Calculated properties

Compound  Symmetry  Case  Method  Remark  Result
reaction Al(C2H5)3* → Al(C2H5)2* + C2H5* on Al-terminated RuAl(100) precovered with 1.9 tmm per nm²  -  1.07 nm² cell, tmm: trimethylenemethane  harmonic transition-state theory on rev-vdW-DF2  this method missed its lab check on clean surfaces' barriers; the barrier may be too high, as the path starts above the reactants' lowest state; may be too fast, as any rise to the separated fragments isn't counted  log₁₀ of the forward rate constant kf (s⁻¹) at 200 °C 1.1; log₁₀ of the forward rate constant kf (s⁻¹) at 300 °C 3.2; log₁₀ of the forward rate constant kf (s⁻¹) at 400 °C 4.7; log10 of the unblocked reaction probability per gas-surface encounter at 300 °C (no blocking by the layer) -3.3
the gas-phase reaction BCl2(OH) → BCl(OH) + Cl  -  -  a collision-limit estimate on ωB97M-V//PBE0-D3(BJ)  not checked against measurements  maximum possible log10 k∞ at 200 °C, k∞ in s⁻¹ -39.2; maximum possible log10 k∞ at 300 °C, k∞ in s⁻¹ -29.4; maximum possible log10 k∞ at 400 °C, k∞ in s⁻¹ -22.5
O/TiN(111) (1 ML in bulk-continuation N sites, 1/3 of the O present as OH)  -  O atom (bonded to C, and to Ti of the surface) of intact adsorbed benzaldehyde, surface coverage 1.08 nm⁻²  r2SCAN+rVV10  an idealized termination; a bond of the surface opens  d_O-C 1.38 Å; adsorbate–surface O–Ti bond length 1.87 Å; height relative to the topmost heavy atom of the surface before adsorption 2.4 Å
wurtzite gallium nitride  #186  interstitial Ga (Ga_{i}), N↑ − N↓ equivalent to 0 μB at q = +3 and 1 μB at q = +2  HISS  such values missed their lab check  emission bandwidth at 0 K for electron capture by a center of charge +3 0.44 eV; spectral width of the emission at T = 0 K (h⁺ capture, initial q = +2) 0.42 eV
Ti(C2H5)(CH3)Cl2 adsorbed on the Al-terminated Al3Ti(110) surface  -  -  rev-vdW-DF2  -  net charge of the adsorbed species by Bader analysis -1.74 e; Δφ on adsorption at 1.4 nm² per adsorbate -0.12 eV; wavenumber of the stiffest harmonic adsorbate mode 3001 1/cm
bare Si(001)-2×1  -  band of the As-H stretch of AsH2 bonded to Si (the higher in wavenumber of 2 such; one mode per cell) at the reacting site after the step AsH3(g) → AsH2* + H* (at neighbouring atoms of two dimers in one row (bare Si and bare Ge)), A_cell = 2.4 nm²  r2SCAN+rVV10  not checked against measurements; this method's intensities are noisy on Si and Ge, and weak ones by twofold or more; the product may have lower forms  infrared intensity per cell for polarization perpendicular to the surface 4.3 km/mol
SiH2F2(ads) on CoSi(100) with Co/Si termination  -  -  detailed balance with unit sticking on rev-vdW-DF2  this method missed its lab check on binding energies; some starts fell apart, so it may be short-lived  log10 of the rate constant for desorption in s⁻¹ at 200 °C 3.8; log10 of the rate constant for desorption in s⁻¹ at 300 °C 6.0; log10 of the rate constant for desorption in s⁻¹ at 400 °C 7.4
dissociation of adsorbed MoCl5 into adsorbed MoCl4 and Cl on Mo-covered, Si-terminated tetragonal MoSi2(112) (19.4 Mo nm⁻²)  -  lateral cell area: 1.24 nm²  r2SCAN+rVV10//rev-vdW-DF2  the same calculation in rev-vdW-DF2 missed its lab check on clean surfaces' barriers; the surface itself rearranges; the layer rearranges into a lower form than its reference; an adsorbed state may be short-lived; it may split as it lands; the saddle has no imaginary mode on a rigid slab; further bonds break past the saddle  forward barrier Ea,fwd, referenced to the adsorbed reactant 0.26 eV